[r²SCAN] non-crystalline In-Zn oxide of metal composition In:Zn = 5:1, 60 In atoms, no defects, quench #3 (remark: not checked against measurements; a learned potential made the glass): standard deviation over atoms of the initial-state In 1s shift = 0.31 eV, lowest initial-state In 1s binding-energy shift (relative to their mean) = -0.71 eV, highest initial-state In 1s binding-energy shift (relative to their mean) = 0.60 eV